DFT results

Within HSE06, Na$_{2}$LiCa$_{6}$N$_{3}$Te$_{3}$ in C2/m is found to have an average distance from Li to its 2 nearest neighbors of 2.113 Å and an average distance from Na to its 2 nearest neighbors of 2.390 Å.